[r2SCAN on HSE06 geometries] monoclinic HfO2 in P21/c, Lu on Hf's site next to Sn on Hf's site, charge 0, spin 1/2, about C1 symmetry, nucleus: Lu with 7 O at 2.13 to 2.39 Å, part of the defect, 4.5 Å from the atom with the most spin: net spin on the atom (in its Voronoi cell) = 0.015 electrons